First-principles data

formula	symmetry	system	method	result	experimental value
Y4InTe3	Cmmm	-	r2SCAN+rVV10	calculated density 6.01 g cm⁻³; energy above the lowest-energy combination of other phases 19 meV/atom; atomisation energy per atom 4.77 eV/atom; Fermi-level density of states 0.39 per eV per atom	-
monoclinic LaSb3S6	P2_1/m, No. 11	-	HSE	computed bandgap 1.6 eV	-
spinel MgIn2S4	-	-	AMSET (on r2SCAN's bands)	electron mobility in the photodiode 75.5 cm²/(V s); hole mobility in the photodiode 7.1 cm²/(V s)	-
NiZnAl4	P4/mmm	spin-orbit: if heavy	linear response in r2SCAN	total EPC strength 0.28	-
orthorhombic CaGa2S4	Cccm, No. 66	-	HSE	computed minimum direct band gap 3.92 eV	CaGa2S4 (orthorhombic, Fddd): band gap = 4.2 eV
SrNiAl4	Pmma	-	GGA-PBEsol	bulk resistivity at room temperature 27 uOhm cm	-
monoclinic Cu2GaTe3	Cc, No. 9	-	Boltzmann equation in r2SCAN	mean phonon Γ/ω at room temperature (r2SCAN BTE) 0.99 %	-
monoclinic Cr5Se6S2 (31-2) surface	C2/m, No. 12	-	r²SCAN	γ_surf 0.6 J/m²	-
orthorhombic Ca3PbS4	Pmmm, No. 47	gap: HSE06, wavelength: 589, thickness: 500	r2SCAN with independent particles and HSE06's gap, at 589 nm	refractive index n at 589 nm (below the direct band gap) 2.69; birefringence at 589 nm (if below the direct band gap) 0.412	-
rhombohedral Pb4Bi	R-3m, No. 166	-	r²SCAN	atomic volume 31 Å^3/atom	-
trigonal MgAl2S4	P-3m1, No. 164	temperature: 300	HSE06+D3	largest eigenvalue of the κl tensor at room temperature (HSE06 + BTE) 27.39 W/(m·K); average isotopically pure lattice thermal conductivity at room temperature (BTE, HSE06) 19.78 W/(m·K); relative contribution of four-phonon processes to the scattering of heat-carrying modes at room temperature, from the Boltzmann transport equation with HSE06 6.1 %; phonon mean free path at 50% cumulative lattice thermal conductivity at room temperature (BTE, HSE06) 57.7 nm; lattice thermal conductivity κa at room temperature (Boltzmann transport, HSE06 hybrid functional) 27.39 W/(m·K); BTE-calculated LTC along the b axis at room temperature using HSE06 27.39 W/(m·K)	-
monoclinic SrAu2Sb2 (11-2) surface	P2_1/m, No. 11	-	r2SCAN+rVV10	γ_surf 0.6 J/m²	-
Zn3InAlO6	R3m	-	phonons at Γ and the response to a field (r2SCAN)	static dielectric constant εs (AMSET input) 9.5; effective polar-optical-phonon (POP) energy 67 meV	-
rhombohedral Sc2Ni3Si	R-3m, No. 166	-	G0W0@r2SCAN	inelastic lifetime τ of 2 eV electrons in the G0W0 approximation 3.9 fs; inelastic mean free path (IMFP) of 2 eV electrons from G₀W₀ 1.1 nm; inelastic mean free path (IMFP) of 5 eV electrons from G₀W₀ 0.4 nm; inelastic lifetime τ of 2 eV holes in the G0W0 approximation 5.6 fs; inelastic scattering length of holes at 2 eV in the G0W0 approximation 1.01 nm	-
tetragonal Hg3BeSe4	I-42m, No. 121	-	HSE06 with spin-orbit coupling	Eg,dir − Eg (HSE06+SOC) 0.00 eV; decrease in the HSE06 bandgap on including SOC 0.12 eV	-
orthorhombic ScNbP (001) surface	Pnma, No. 62	-	r²SCAN	work function φ 3.5 eV	-